Computed values

La2CuGaO6 [R-3] by r²SCAN -> cell volume per atom 11.7 Å³/atom